Computed values

Q: What does PBE give for the (110) surface of Ge (germanium) (space group #206) (7.5 Å film, hydrogen-capped)?
A: The electron affinity is 4.00 eV.

Q: What does PBE give for the corundum-type gallium oxide(0001) surface (4.5 Å film)?
A: The electron affinity is 3.96 eV.
Experiment gives Ga2O3 (C2/m) an electron affinity of 4 eV.

Task: estimate the PBE result for the LiCoF$_4$(010) surface (space group #14) (9.6 Å film) (remark: not the ground state).
Answer: electron affinity 7.81 eV

Task: estimate the r2SCAN+D3(BJ) result for the Cu$_2$InScO$_4$(11$\bar{2}$0) surface (space group #164) (6.5 Å film).
Answer: electron affinity 3.66 eV

Task: estimate the LDA result for the (11-20) surface of In3Ga2P3As2 (space group R3m) (8.2 Å film).
Answer: electron affinity 4.12 eV

Task: estimate the HSE06 result for the Pb$_4$CdTe$_5$(110) surface (space group #87) (14.2 Å film).
Answer: electron affinity 3.63 eV

Q: What does PBE give for the AgLiS(100) surface (space group #63) (4.5 Å film)?
A: The electron affinity is 3.44 eV.

Task: estimate the PBEsol result for the Mg$_2$Zn$_2$STe$_3$(010) surface (space group #8) (8.5 Å film).
Answer: electron affinity 3.42 eV

Task: estimate the PBE result for the Al$_2$NP(11$\bar{2}$0) surface (space group #156) (3.5 Å film).
Answer: electron affinity 3.08 eV

Q: What does HSEsol give for a free-standing 2D crystal of CrCl$_3$ (chromium(III) chloride)?
A: The electron affinity is 4.37 eV.

Task: estimate the PBEsol result for the AuLiTe$_4$(010) surface (space group #13) (8.8 Å film).
Answer: electron affinity 3.65 eV

Task: estimate the PBEsol result for the MgS$_2$(11$\bar{2}$0) surface (space group #166) (7.9 Å film).
Answer: electron affinity 4.10 eV

Task: estimate the LAK result for the ordered Sc$_{0.5}$Al$_{0.5}$N(010) surface (space group #12) (7.6 Å film).
Answer: electron affinity 2.86 eV

Q: What does HSE06@PBE give for the rock-salt lithium fluoride(110) surface (4.3 Å film)?
A: The electron affinity is 0.99 eV.
In the lab, LiF (Fm-3m) shows an electron affinity of 1 eV (nanostructure, 15 nm nanocrystalline film on Si(001), not epitaxial, (e).

Q: What does PBEsol give for the (001) surface of cotunnite-type SrH2 (space group Pnma) (14.4 Å film)?
A: The electron affinity is 1.32 eV.

Q: What does r2SCAN+rVV10 give for the wurtzite indium antimonide(11$\bar{2}$0) surface (11.7 Å film)?
A: The electron affinity is 3.99 eV.
Experimentally, InSb (zincblende, F-43m) has an electron affinity of 4.59 eV (298 K).

Q: What does PBE+D3(BJ)+SOC give for the antifluorite lithium telluride(111) surface (7.4 Å film)?
A: The electron affinity is 1.54 eV.

Q: What does HSE06@PBE give for a sheet of WMoS4 (space group Pmmn) (2 layers)?
A: The electron affinity is 3.74 eV.

Task: estimate the r²SCAN result for the monoclinic copper germanium sulfide(010) surface (space group #9) (16.7 Å film).
Answer: electron affinity 4.60 eV

Task: estimate the PBEsol result for the (111) surface of Cu$_2$O (cuprous oxide) (space group #224) (4.9 Å film).
Answer: electron affinity 4.44 eV
In the lab, Cu2O (cuprite, Pn-3m) shows an electron affinity of 3.1 eV (300 K, approximate).

Task: estimate the LDA result for the Sn$_3$SSe$_2$(10$\bar{1}$0) surface (space group #164) (10.8 Å film).
Answer: electron affinity 4.58 eV

Q: What does LDA give for the (100) surface of GeSiO4 (space group Cmmm) (9.1 Å film)?
A: The electron affinity is 5.81 eV.

Q: What does RPBE give for a free-standing 2D crystal of alpha-lead(II) oxide (space group #129) (2 layers)?
A: The electron affinity is 1.93 eV.

Task: estimate the LDA result for a free-standing 2D crystal of CdInAlS$_4$ (space group #160) (1 layer) (remark: doubtful).
Answer: electron affinity 4.70 eV

Q: What does PBEsol give for the thortveitite-type indium disilicate(110) surface (10.4 Å film)?
A: The electron affinity is 5.07 eV.

Q: What does PBE0@PBE give for a (11$\bar{2}$0) surface slab of GeTe (germanium telluride) (about 10 Å thick, with Pb for the outermost Ge) (remark: doubtful: the step to a band edge, which was taken from another method's bands, may not hold here)?
A: The electron affinity is 3.40 eV.

Task: estimate the r2SCAN+D3(BJ) result for a free-standing 2D crystal of ordered GaSe$_{0.5}$S$_{0.5}$ (space group #160) (2 layers) (remark: doubtful).
Answer: electron affinity 4.09 eV

Task: estimate the LDA result for the ScInO$_3$(11$\bar{2}$0) surface (space group #161) (5.4 Å film).
Answer: electron affinity 4.09 eV

Q: What does PBEsol give for the BAl$_2$P$_2$As(100) surface (space group #44) (5.5 Å film)?
A: The electron affinity is 5.23 eV.

Task: estimate the rSCAN result for the (001) surface of rock-salt NaF (space group Fm-3m) (7.0 Å film).
Answer: electron affinity 0.81 eV

Q: What does HSE06@PBE give for the (111) surface of CaCl2 (space group Fm-3m) (7.6 Å film)?
A: The electron affinity is 1.87 eV.

Q: What does PBE give for the Sr$_2$AgAuBi$_2$(11$\bar{2}$0) surface (space group #187) (9.8 Å film)?
A: The electron affinity is 3.57 eV.